Simulation summary

Compound, Symmetry, Case, Functional, Result, lab value
intermetallic Ni₂MnGa, I4/mmm, "(100) surface plane, 5.6 Å slab", PBEsol, surface formation energy 2.1 J m-2, -
zinc sulfide ZnS, R3m, with -1% equibiaxial strain applied parallel to (111), PBEsol, calculated largest E_g near the Fermi energy 2.106 eV; calculated E_gap (HOMO-LUMO) 2.106 eV, unstrained ZnS (phase not stated): band gap 3.54 eV (298 K)